Simulation summary

Sr2SnSb2 (P4/mbm, no. 127), (100) slab, 8.2 Å film | DFT (r2SCAN) | average nearest-neighbor distance 3.091 angstrom | geometric slab thickness excluding atomic radii 6.389 angstrom | minimum nearest-neighbour distance 2.865 angstrom